DFT results

compound	space group	system	theory	remark	result	experiment
4H diamond (C)	-	-	WC	-	elastic Debye temperature 2227 K	C (diamond, Fd-3m): Debye temperature = 2230 K (low-temperature value)
ordered Ba₀.₅Ca₀.₅F₂	R3̄m, rhombohedral	with the lattice vectors of SrCaF₄	DFT-PBE	-	computed smallest direct gap 6.976 eV	-
Fe3Co3Pt2	Pmmm	+2.25% uniaxial strain along [100]	rSCAN	-	density of states within about 0.2 eV of the Fermi level 0.761 states/eV per atom; spin polarisation near the Fermi level -64.83 %; largest spin moment on one atom 3.036 μB	-
PdAu intermetallic	Pm3̄m, cubic	-	DFT-PBEsol	-	density of states within about 0.2 eV of the Fermi level 0.667 states/eV per atom	-
Mg₂ScTa intermetallic	Pmm2, orthorhombic	(001) biaxial strain, ε = +2.4%	PET-OMat-S (machine-learned potential)	-	energy relative to the unstrained cell 9.271 meV/atom; mean in-plane stress, positive in tension 2.914 GPa	-
ordered Hf₀.₂₅Ti₀.₇₅Si	Pm, monoclinic	(001) biaxial strain, ε = +0.5%	PET-OMat-S (machine-learned potential)	-	energy relative to the unstrained cell 0.644 meV/atom; mean in-plane stress, positive in tension 1.321 GPa	-
NiAuPd₂In₂ intermetallic	P3m1, trigonal	-	SevenNet-0 (machine-learned potential)	-	volume 16.8 Å³/atom	-
LuAlO3	R3c	on the lattice of InAlO3	DFT-PBE	-	electron effective mass 0.37 m_e	-
ordered AlTe₀.₅Se₀.₅	R3m, rhombohedral	-	PBE+D4	without LO-TO splitting	highest zone-center phonon 447 cm-1	-
lithium tantalum niobium oxide Li₂TaNbO₆	R3, rhombohedral	external pressure of 3 GPa	DFT-r2SCAN	doubtful: the result may have an error that comes from the set-up or the analysis	electron effective mass 1.37 m_e	-
barium calcium titanium oxide BaCaTi₂O₆	P4mm, tetragonal	-	PBEsol+U	-	electron effective mass 0.75 m_e	-
MgZnO2	P3m1	P3m1 order with 33% unlike pairs	vdW-DF-C09	doubtful: it includes the strain energy of another functional's geometry	formation energy -2.32 eV/atom	-
TaNbW₅Mo intermetallic	R3m, rhombohedral	(0001) biaxial strain, ε = -0.8%	DFT-r2SCAN	-	computed band gap 0.00 eV	-
L12 FeNi3	Pm-3m	+0.5% uniaxial strain along [111]	DFT-PBE	-	density of states within about 0.2 eV of the Fermi level 0.767 states/eV per atom; mean Fermi velocity 3.149 10⁵ m/s; spin polarisation near the Fermi level -60.88 %; largest spin moment on one atom 2.902 μB; energy relative to the unstrained cell 0.235 meV/atom; uniaxial stress, positive in tension 1.529 GPa	unstrained FeNi3 (Pm-3m): ordered moment = 3 μB (for Fe, ordered alloy, approximate value, neutron scattering)
ErGdFe4	P-3m1	-	PBE+U	-	formation energy -0.06 eV/atom	-
PdPtGeSi	Pm, monoclinic	(001) biaxial strain, ε = +0.5%	SCAN	-	density of states within about 0.2 eV of the Fermi level 0.236 states/eV per atom	-
TiO2	Fd-3m	-2.4% uniaxial strain along [001]	DFT-PBE	-	computed band gap 3.20 eV	unstrained TiO2 (phase not stated): band gap = 3.0 eV (298 K)
hafnium zirconium sulfide Hf₂ZrS₆	P3̄m1, trigonal	[112̄0], [11̄00] shear strain component = +3%	PBE+D3(BJ)	-	hole mass (harmonic mean over directions) 0.630 m_e; energy relative to the unstrained cell 3.550 meV/atom; shear stress 1.750 GPa	-
Ga₃P₂As	Cm, monoclinic	Imm2 ordered phase	DFT-PBEsol	-	lattice constant a 6.747 Å; lattice constant b 11.69 Å; lattice constant c 6.748 Å; density 4.584 g/cm³; mean distance to the nearest neighbour 2.367 Å	-
ordered Sn₀.₀₆₂₅Ge₀.₅₆₂₅Si₀.₃₇₅	P3m1, trigonal	+1% uniaxial strain parallel to [0001]	DFT-PBE	-	lattice constant a 4.015 Å; lattice constant c 26.71 Å; density 4.189 g/cm³; mean distance to the nearest neighbour 2.456 Å; shortest distance from Ge to its first shell of neighbours 2.416 Å; longest distance from Ge to its first shell of neighbours 2.574 Å	-
Mg3Cu2O4Cl2	I4/mmm	at 6 GPa	DFT-PBEsol	-	volume 11.6 Å³/atom	-
tungsten molybdenum sulfide W₂MoS₆	Cm, monoclinic	(001) biaxial strain, ε = -1.2%	PBE+D3(BJ)	doubtful	electron effective mass 0.55 m_e	-
MgNi2Zn	Fm-3m	on the lattice of MgNi2Sn	WC	-	magnetic moment 0.00 μB/atom	-
ilmenite-type ZnGeO₃	R3̄, rhombohedral	(101̄0) biaxial strain, ε = -0.5%	rigid-ion Morse (force field)	-	volume 9.7 Å³/atom	-
Sc2GaAl2N5	R-3m	-	DFT-PBEsol	-	computed band gap 0.57 eV	-
YAl3N4	R-3m	-	MACE-MPA-0 (machine-learned potential)	-	volume 10.0 Å³/atom	-
indium aluminum gallium telluride In₆AlGaTe₈	Amm2, orthorhombic	-	DFT-PBE	-	formation energy -0.31 eV/atom	-
NaLaO2	R-3m	-	DFT-PBE	-	electron effective mass 0.43 m_e	-
alpha-BeCl₂	-	(001) biaxial strain, ε = +3.6%	GW (G0W0 from PBE)	-	computed smallest direct gap 9.496 eV	-
Hf3Sn3N8	R-3m	-2% biaxial strain in the (11-20) plane	DFT-PBEsol	doubtful: the gap is so narrow that the bands may be inverted	electron effective mass 0.14 m_e	-
Cd2Zn3Se4Te	Imm2	+1.5% biaxial strain in the (001) plane	DFT-PBE	doubtful	hole mass (harmonic mean over directions) 0.178 m_e	-
Y₂PF₃	Cmmm, orthorhombic	external pressure of 2 GPa	DFT-r2SCAN	-	electron effective mass 0.89 m_e	-